crystalline Zr3NbN4/a-HfO2 interface, interfacial oxygen 4.5 nm⁻²
functional: r2SCAN
remark: a learned potential made the glass; this method failed its lab check
EWF: 4.362 eV

Ag3Co/a-HfO2 interface
functional: r2SCAN
remark: a learned potential made the glass; this method failed a lab check: effective work function on HfO₂
EWF: 4.093 eV